DFT results

When Ta2Nb2P3N (space group C2) is calculated with PBEsol, the energy of mixing from TaNbP2 and TaNbN2 in the Imm2 structure is 217.8 meV/atom.

When TaNbPN (space group P1, triclinic) is calculated with HSE06 (remark: doubtful: it includes the strain energy of another functional's geometry), the energy of mixing from TaNbP2 and TaNbN2 in the Imm2 structure is 377.2 meV/atom.